Calculated properties

Formula & Symmetry & Case & Method & Result \\
\hline
Sr$_{2}$BiOsO$_{6}$ & C2/m, No. 12 & Os-189 Moessbauer spectrometry & r2SCAN & Os quadrupole coupling constant -1.63 mm/s; EFG tensor eigenvalue V$_{zz}$ for Os -2.28 ×10²¹ V/m²; EFG asymmetry parameter η at the Os site 0.20 \\
BaPdAuIn & R3m, No. 160 & - & r2SCAN & EFG tensor eigenvalue V$_{zz}$ for Au 29.4 ×10²¹ V/m²; EFG asymmetry parameter η at the Au site 0.00; magnitude of the Au quadrupole coupling constant 388 MHz; max. NQR freq. (Au) 194 MHz \\